Computed values

- Ba₂SrZr₂TiO₉ [P-3m1]: evGW@r2SCAN calculated direct band gap 5.245 eV
- BeCd₅Te₆ [P3m1], +2.4% (11-20) biaxial strain: PBEsol+D3(BJ) calculated direct band gap 0.467 eV
- HfCl4 [P2/c], +1% biaxial strain in the (001) plane: HSE06@PBE calculated direct band gap 5.460 eV
- Li₂YScS₄ [P2/m]: PBE0 calculated direct band gap 3.330 eV
- C₇H₃BrN₄ [P2₁], P = 1.5 GPa: HSE06+D3(BJ) calculated direct band gap 3.809 eV, directional harmonic mean hole mass ⟨1/mh*⟩⁻¹ 1.302 m_0
- Rb₂Sn₂AsBi [P3m1], cell parameters taken from Rb₂Sn₂SbBi: HSE calculated direct band gap 0.434 eV
- BiTaS₄ [Pnna]: HSEsol calculated direct band gap 0.535 eV, median of the energy distribution of optical transitions 2.583 eV
- GeZrO3 [R3m]: r2SCAN-L calculated direct band gap 3.801 eV
- Cs₂Al₂Se₃S [Pm]: HSE calculated direct band gap 4.014 eV, median of the energy distribution of optical transitions 7.469 eV
- KLiPb₂S₃ [Cm]: HSE12s+SOC calculated direct band gap 2.051 eV, directional harmonic mean hole mass ⟨1/mh*⟩⁻¹ 1.773 m_0
- Cs₂AuBi [Cmcm]: M11 calculated direct band gap 5.055 eV
- ordered In₀.₂₅Al₀.₇₅P [Amm2]: GW (G0W0@HSE06) calculated direct band gap 2.460 eV
- Rb₂TiWN₄ [I-4], -1% (001) biaxial strain: HSE calculated direct band gap 2.857 eV, directional harmonic mean hole mass ⟨1/mh*⟩⁻¹ 0.661 m_0, strain energy per atom 1.116 meV per atom, average in-plane stress (tensile positive) -0.961 GPa
- K₈NaLi₃P₄ [Imm2]: HSE calculated direct band gap 1.176 eV
- Cd₂Zn₂STe₃ [R3m]: DSH calculated direct band gap 1.307 eV
- Hg6SSeTe4 [P3m1]: PBE0 (remark: doubtful: the run may have ended in a false, metastable or unconverged electronic or spin state) calculated direct band gap 0.539 eV
- Pb₄SnSTe₄ [I4/mmm], [001] axis strained by -2.4%, remaining dimensions unchanged: HSE calculated direct band gap 0.594 eV
- Cs₂Ag₂HfS₄ [C222]: evGW@r2SCAN calculated direct band gap 4.289 eV
- LaScAl₂O₆ [P4/mmm]: r²SCAN calculated direct band gap 2.599 eV
- NaRa2ReO6 [Fm-3m]: GGA-PBEsol calculated direct band gap 1.956 eV
- K₂TeBr₄I₂ [C2/m]: r2SCAN-L calculated direct band gap 2.245 eV
- Pb2Si3O8 [C2/m]: HSE calculated direct band gap 4.879 eV
- Rb₂BaSn₂Se₄ [C2/m]: r²SCAN calculated direct band gap 1.005 eV
- Ca4SnGeS6 [C2/m]: HSE calculated direct band gap 2.125 eV, directional harmonic mean hole mass ⟨1/mh*⟩⁻¹ 0.366 m_0